Calculated properties

[DFT-PBE] ordered Ge0.9Si0.1 (#160): formation energy = 0.02 eV atom⁻¹